{"formula": "unsupported 5-cation-layer ZrO2 (101) slab cleaved from the tetragonal P42/nmc phase", "case": "indexed on a 3.6 × 3.6 × 5.2 Å cell, at -1.5% biaxial strain, bare", "xc": "r2SCAN+rVV10", "remark": "not checked against measurements", "σ11 for bulk material strained to match the film (axis 1 along the 7.08 Å in-plane cell edge, tension positive) [GPa]": -3.82, "normal stress in the film plane at 90° to the 7.08 Å cell edge for bulk material under identical strain (compression negative) [GPa]": -2.03, "unsigned in-plane shear stress of the strain-matched bulk in the direction of the 7.08 Å cell edge [GPa]": 0.00, "surface stress f along the 7.08 Å cell axis (f > 0 for tension) [N/m]": 4.91, "surface stress perpendicular to the 7.08 Å cell edge (tensile positive) [N/m]": 4.12, "shear surface stress along the 7.08 Å cell edge (absolute value) [N/m]": 0.03}